{"formula": "trigonal magnesium chloride (0001)/tetragonal zinc fluoride (100) interface", "xc": "r2SCAN+rVV10", "W_sep [J m-2]": 0.187, "shortest film–substrate distance [angstrom]": 3.04, "interface dipole potential step ΔV [eV]": -0.145}